DFT results

According to SevenNet-0 (machine-learned potential), Co2Pt2PdNi in C2/m has a lowest Γ-point phonon frequency excluding acoustic modes (imaginary reported as negative) of 68.46 cm^-1.
According to GW (G₀W₀@PBE), rutile HfO2 (-1.5% biaxial strain parallel to (001)) has a calculated bandgap energy of 5.5 eV. Experiment gives unstrained HfO2 (monoclinic, P21/c) a band gap of 6.0 eV (approximate).
According to MACE-MPA-0 (machine-learned potential), Fe2PtNi2 in Cm has a polycrystalline shear modulus in the Voigt-Reuss-Hill approximation of 67.67 GPa, a VRH-averaged elastic modulus E of 181.1 GPa, a Poisson's ratio from the Hill-averaged bulk and shear moduli of 0.338, a vL (polycrystal) of 4.959 km/s, a transverse acoustic velocity vT in polycrystalline form of 2.452 km/s and a θD from elastic constants of 353.0 K.
According to DFT-r2SCAN, RbCSeF3 in P2_1/c has an average volume per atom of 22 Å^3/atom.
At the RPBE level, Ti3MoSe4Te4 in P3m1 (in the unit cell of W3MoSe4Te4) shows a density of electronic states g(E) within roughly 0.4 eV on either side of the Fermi level of 0.587 states/eV per atom.
At the DFT-r2SCAN level, In2AlN2P in Pm shows a density of electronic states g(E) within roughly 0.4 eV on either side of the Fermi level of 0.049 states/eV per atom.
At the DFT-PBEsol level, a sheet of BiCl3 (+1.2% biaxial strain in its plane) shows a VBM depth below vacuum of 7.7 eV.
At the DFT-r2SCAN level, Ge2Au2Te5 in P3m1 (P3m1-type order, 14% pairs of dissimilar atoms) (remark: doubtful: it includes the strain energy of another functional's geometry) shows an E_rel (reference: P-3m1 ordering, 29% unlike pairs) of -24.22 meV per atom.